1. Pd5Ni7 (C2/m), (100) slab, slab thickness = 5.8 Å: r2SCAN magnetic moment per atom 0.7 μ_B/atom
2. HfGeSe (P4/nmm), (100) surface, 7.4 Å film: PBEsol E_surf 1.4 J m-2